Calculated properties

Formula  Symmetry  Functional  Shortest distance from Br to its first shell of neighbours [Å]  Longest distance from Br to its first shell of neighbours [Å]
Cs₂ClBr  No. 12  PBE  3.635  3.675
Cs₃BrI₂  No. 12  PBEsol  3.715  3.827